Computed values

Zr<sub>8</sub>Cu in #139, (100) slab, 9.5 Å thick layer by r²SCAN → surface energy 1.81 J/m²
Ti<sub>3</sub>MoC<sub>4</sub> in #166, (11-20) slab, 4.6 Å thick layer by HSE06 (remark: doubtful: it includes the strain energy of another functional's geometry) → surface energy 3.79 J/m²
Ti<sub>3</sub>In in #139, (100) slab, 8.0 Å thick layer by MACE-MPA-0 (machine-learned potential) → surface energy 1.58 J/m²
HfTiFeIr in #216, (110) slab, 8.8 Å thick layer by MS-PBEl (remark: doubtful: it includes the strain energy of another functional's geometry) → surface energy 2.15 J/m²